First-principles data

KMnNpSe3 (P21/m); r2SCAN+rVV10; abs(CQ) for Mn 18.9 MHz; Mn NQR frequency ν_NQR (highest line) 5.27 MHz